According to HSE, a Ti–O defect pair (Ti_Al–O_N) in w-AlN (charge 0, spin 1, about Cs symmetry, nucleus: Al with 4 N at 1.84 to 1.91 Å, 3.15 Å from the atom with the most spin, mean of 2 alike) (remark: the isotropic part lacks core polarization) has a principal ²⁷Al hyperfine value (smallest in size) of 5.95 MHz, a principal ²⁷Al hyperfine value (middle in size) of 6.01 MHz and a principal ²⁷Al hyperfine value (largest in size) of 8.00 MHz.

According to HSE, a H–N defect pair (Hᵢ–N_O) in θ-Al₂O₃ (charge -1, spin 1/2, on the O site with 3 Al at a mean 1.83 Å, about Cs symmetry, nucleus: Al with 6 O at 1.82 to 2.01 Å, 4.1 Å from the atom with the most spin, mean of 2 alike) (remark: this charge is never the stable one; the isotropic part lacks core polarization) has a principal ²⁷Al hyperfine value (smallest in size) of 38.5 MHz, a principal ²⁷Al hyperfine value (middle in size) of 38.5 MHz and a principal ²⁷Al hyperfine value (largest in size) of 42.4 MHz.